1. 4H-carborundum, Co on the Si site, polytype 4H, site Si_h, q = +1, N_def = 1E20 cm^-3, carrier scattering excluded: PBEsol (partly with r2SCAN force constants) + T-matrix and Boltzmann transport (remark: the same calculation in r2SCAN missed its lab check on dopants that give free carriers; the defect's scattering is probably a little low; from a small supercell, whose images affect the defect strongly) average defect scattering rate of 2 THz phonons from the force-constant difference alone 0.070 ns⁻¹, average defect scattering rate of 3 THz phonons from the force-constant difference alone 0.35 ns⁻¹, average defect scattering rate of 4 THz phonons from the force-constant difference alone 1.1 ns⁻¹, average defect scattering rate of 6 THz phonons from the force-constant difference alone 6.0 ns⁻¹, average defect scattering rate of 8 THz phonons from the force-constant difference alone 42 ns⁻¹, average defect scattering rate of 12 THz phonons from the force-constant difference alone 59 ns⁻¹
2. wurtzite zinc monoxide [P6_3mc, hexagonal], S on the O site, neutral, defect concentration 1 × 10²⁰ cm⁻³: PBEsol (partly with r2SCAN force constants) + T-matrix and Boltzmann transport (remark: the same calculation in r2SCAN missed its lab check; the longest shear waves are probably too slow) average defect scattering rate of 0.5 THz phonons from the force-constant difference alone 0.0071 ns⁻¹, average defect scattering rate of 1 THz phonons from the force-constant difference alone 0.13 ns⁻¹
3. cubic boron monoarsenide [F-43m, cubic], Mo on the B site, 1 × 10^20 defects per cm^3, each with charge +1 and 2 unpaired electrons, no phonon scattering by free carriers: HSE06 (partly with r2SCAN force constants) + T-matrix and Boltzmann transport (remark: the same calculation in r2SCAN missed its lab check on dopants that give free carriers; leaves out scattering by the defect's spin or reorientation; from a small supercell, whose images affect the defect strongly) average defect scattering rate of 1.5 THz phonons from the force-constant difference alone 0.93 ns⁻¹, average defect scattering rate of 2 THz phonons from the force-constant difference alone 3.7 ns⁻¹, average defect scattering rate of 3 THz phonons from the force-constant difference alone 110 ns⁻¹, average defect scattering rate of 4 THz phonons from the force-constant difference alone 120 ns⁻¹, average defect scattering rate of 6 THz phonons from the force-constant difference alone 84 ns⁻¹, average defect scattering rate of 8 THz phonons from the force-constant difference alone 46 ns⁻¹
4. β-Ga2O3 [C2/m], interstitial Fe, charge +1, 3 unpaired electrons, no free-carrier scattering, 1e20 defects/cm³: PBEsol (partly with r2SCAN force constants) + T-matrix and Boltzmann transport (remark: the same calculation in r2SCAN missed its lab check on dopants that give free carriers; the defect's scattering is probably a little low; leaves out scattering by the defect's spin or reorientation; the longest shear waves are probably too slow; rough, as an atom is too loosely held to be harmonic) average defect scattering rate of 1 THz phonons from the force-constant difference alone 0.85 ns⁻¹
5. C [Fd-3m], Na on C's site, charge +1, 2 unpaired electrons, no free-carrier scattering, 1e20 defects/cm³: HSE06 (partly with r2SCAN force constants) + T-matrix and Boltzmann transport (remark: the same calculation in r2SCAN missed its lab check on dopants that give free carriers; leaves out scattering by the defect's spin or reorientation; rough, as its spin state depends on the k-points) average defect scattering rate of 4 THz phonons from the force-constant difference alone 2.1 ns⁻¹, average defect scattering rate of 6 THz phonons from the force-constant difference alone 30 ns⁻¹, average defect scattering rate of 8 THz phonons from the force-constant difference alone 700 ns⁻¹, average defect scattering rate of 12 THz phonons from the force-constant difference alone 67 ns⁻¹, average defect scattering rate of 16 THz phonons from the force-constant difference alone 140 ns⁻¹, average defect scattering rate of 24 THz phonons from the force-constant difference alone 130 ns⁻¹
6. wurtzite aluminium nitride, Gd on the Al site, neutral, defect concentration 1 × 10²⁰ cm⁻³: HSE06 (partly with r2SCAN force constants) + T-matrix and Boltzmann transport (remark: the same calculation in r2SCAN missed its lab check) average defect scattering rate of 2 THz phonons from the force-constant difference alone 0.90 ns⁻¹, average defect scattering rate of 3 THz phonons from the force-constant difference alone 6.0 ns⁻¹, average defect scattering rate of 4 THz phonons from the force-constant difference alone 32 ns⁻¹, average defect scattering rate of 6 THz phonons from the force-constant difference alone 210 ns⁻¹, average defect scattering rate of 8 THz phonons from the force-constant difference alone 90 ns⁻¹, average defect scattering rate of 12 THz phonons from the force-constant difference alone 29 ns⁻¹
7. sapphire (aluminum(III) oxide), P on the O site, q = +5, P relaxed into a vacancy–P_i-like complex, phonon–electron scattering omitted, n_def = 1 × 10^20 cm^-3: r2SCAN + T-matrix and Boltzmann transport (remark: this method missed its lab check on dopants that give free carriers; the defect's scattering is probably a little low) average defect scattering rate of 2 THz phonons from the force-constant difference alone 4.5 ns⁻¹, average defect scattering rate of 3 THz phonons from the force-constant difference alone 27 ns⁻¹, average defect scattering rate of 4 THz phonons from the force-constant difference alone 150 ns⁻¹, average defect scattering rate of 6 THz phonons from the force-constant difference alone 370 ns⁻¹, average defect scattering rate of 8 THz phonons from the force-constant difference alone 330 ns⁻¹, average defect scattering rate of 12 THz phonons from the force-constant difference alone 310 ns⁻¹
8. wurtzite gallium mononitride [P6_3mc, hexagonal], Sb on the Ga site, neutral, defect concentration 1 × 10²⁰ cm⁻³: HSE06 (partly with r2SCAN force constants) + T-matrix and Boltzmann transport (remark: the same calculation in r2SCAN missed its lab check) average defect scattering rate of 1 THz phonons from the force-constant difference alone 0.21 ns⁻¹, average defect scattering rate of 1.5 THz phonons from the force-constant difference alone 1.4 ns⁻¹, average defect scattering rate of 2 THz phonons from the force-constant difference alone 6.9 ns⁻¹, average defect scattering rate of 3 THz phonons from the force-constant difference alone 130 ns⁻¹, average defect scattering rate of 4 THz phonons from the force-constant difference alone 65 ns⁻¹, average defect scattering rate of 6 THz phonons from the force-constant difference alone 49 ns⁻¹